Computed values

| compound | system | theory | remark | Bader effective charge of zirconium in the ground state [e] | final-state Bader charge of Zr, including the core-hole charge [e] |
|---|---|---|---|---|---|
| hydroxylated monoclinic ZrO2(-111), with 4.5 bridging OH per nm² | surface Zr atom (bonded to 6 O, and to O of the adsorbate; 1.5 Å below the adsorbate-free surface's top heavy atom; one of 2 alike) beside intact adsorbed Hf(OMe)4, coverage 0.75 per nm² | r2SCAN on r2SCAN+rVV10 geometries | a bond of the surface opens | 2.67 | 2.72 |